Calculated properties

r²SCAN run on Sn2Sr3Li4N6 in C2/m finished: average volume per atom = 14.5 Å^3/atom
r²SCAN run on Pd2YB2C in I4/mmm finished: EFG Vzz (Y) = 1.17 ×10²¹ V/m², asymmetry parameter η of the Y EFG tensor = 0.00, EFG Vzz (B) = -1.89 ×10²¹ V/m², asymmetry parameter η of the B EFG tensor = 0.00, magnitude of e²qQ/h at the B site = 1.86 MHz, highest nuclear quadrupole resonance frequency of boron = 0.929 MHz
r²SCAN run on ScNiPdSn in F-43m finished: C11 = 169 GPa, C12 = 123 GPa, C44 = 63.8 GPa
r²SCAN+rVV10 run on AcKS2 in R-3m finished: E above hull = 0.0 meV/atom, energy of cohesion = 4.92 eV per atom, density ρ = 4.47 g/cm³, ΔEf with SOC = -2.190 eV per atom
r²SCAN run on MnPt5As in P4/mmm finished: calculated energy gap = 0.00 eV
r²SCAN run on La3Mg7Al4 in C2/m finished: (ρλ)_max (worst transport axis) = 51.0 ×10⁻¹⁶ Ω m²
r²SCAN run on AgRh2Sc3 in P4/mmm finished: CIE L* = 71, CIELAB a* (+ red, − green) = 8, color parameter b* = 14, C* = 17
r²SCAN+rVV10 shifted to the HSE06 gap run on Pb3CaBr8 in R-3m finished: static refractive index n(0) = 2.09, optical permittivity ε_opt = 4.37, RI at 589 nm = 2.18, birefringence in the long-wavelength limit = 0.084, optical birefringence at 589 nm = 0.095, Vd = 17
r²SCAN run on NiCoMnGe in F-43m finished: K0 = 176 GPa
r²SCAN+rVV10 run on Ba6As2PS in P21/c finished: EFG Vzz (As) = 4.45 ×10²¹ V/m², asymmetry parameter η of the As EFG tensor = 0.94, magnitude of e²qQ/h at the As site = 33.5 MHz, highest nuclear quadrupole resonance frequency of arsenic = 19.0 MHz, EFG Vzz (P) = 2.01 ×10²¹ V/m², asymmetry parameter η of the P EFG tensor = 0.42
r²SCAN+rVV10 shifted to the HSE06 gap run on Tl2Y2Te3Se in P3m1 finished: no(589 nm) = 3.23, refractive index along the c axis at 589 nm = 3.35
r²SCAN run on GaPd2Sc2 in Immm finished: real relative permittivity (n² − k²) at 633 nm = -3.5, imaginary permittivity ε″ at 633 nm = 14
r²SCAN+rVV10 shifted to the HSE06 gap run on tetragonal SnCsBr3 finished: no(589 nm) = 2.58, refractive index along the c axis at 589 nm = 2.68
r²SCAN run on FeMnB in Cmcm finished: (ρλ)_max (worst transport axis) = 17.8 ×10⁻¹⁶ Ω m², degree of spin polarization of the current = -1 %
r²SCAN run on ZnPt3Sr2 in P63/mmc finished: EFG Vzz (Sr) = -0.47 ×10²¹ V/m², asymmetry parameter η of the Sr EFG tensor = 0.00, magnitude of e²qQ/h at the Sr site = 3.43 MHz, highest nuclear quadrupole resonance frequency of strontium = 0.572 MHz, EFG Vzz (Zn) = -7.32 ×10²¹ V/m², asymmetry parameter η of the Zn EFG tensor = 0.00
r²SCAN+rVV10 run on Ga2BaSb2 in R-3m finished: DOS-weighted average of E − EF over occupied Sb 5s states = -9.75 eV, Sb 5p PDOS per atom integrated over occupied states = 3.9, DOS-weighted average of E − EF over occupied Sb 5p states = -2.91 eV